formula; system; functional; remark; ¹⁷O quadrupole coupling constant (C_Q) [MHz]; EFG tensor asymmetry
low-density amorphous InGaZnO4 (4.75 g/cm³); "O atom (bonded to 1 In, 1 Ga and 2 Zn; 3.12 Å from the defect) at an O vacancy (charge 0; the missing O was bonded to 3 In and 1 Ga; nearest metals In at 1.6 Å, In at 2.2 Å, In at 2.5 Å, Ga at 2.6 Å and Zn at 3.4 Å)"; r2SCAN meta-GGA; "such values missed their lab check; a learned potential made the glass; the sign means little, as η is near 1"; 2.67; 0.95